Simulation summary

CaZn15Si8O40 [No. 1] was studied in r²SCAN, where its B0 equals 94 GPa. Within r²SCAN, Pt2ZnIn2 [P-3m1] is found to have a B0 of 134 GPa. Within r²SCAN, La3IrSi2 [No. 62] is found to have a B0 of 62 GPa. CuIn2PS2 [No. 119] was studied in r2SCAN+rVV10, where its B0 equals 74 GPa. Ru5ZnSi4 [No. 123] was studied in r²SCAN, where its B0 equals 246 GPa. Within r2SCAN+rVV10, NiAuIn2 [Fm-3m] is found to have a B0 of 119 GPa. Within r²SCAN, InAlN2 [Pna21] is found to have a B0 of 174 GPa. Na2Cu4S3 [No. 12] was studied in r²SCAN, where its B0 equals 56 GPa. Hf2InB [P63/mmc] was studied in r²SCAN, where its B0 equals 109 GPa. Within r2SCAN+rVV10, CaMgTl [No. 62] is found to have a B0 of 39 GPa. Within r²SCAN, Mn3Ni5 [No. 65] is found to have a B0 of 168 GPa. Li5SbO5 [C2/m] was studied in r2SCAN+rVV10, where its B0 equals 79 GPa.